DFT-HSE06 predicts that Al7Sn3 (space group #12) has a mean atomic volume of 20 Å3/atom.
DFT-PBEsol gives SrZrSO6 (space group P312) (+3.6% shear strain between [11-20] and [0001]) a strain-induced change in total energy of 1.982 meV/atom and a shear stress σs of 1.328 GPa.